Crystal & Symmetry & Theory & ΔH$_{f}$ [eV/atom] \\
\hline
Ni2RhAl3 & P4/mmm & GGA-PBE & -0.79 \\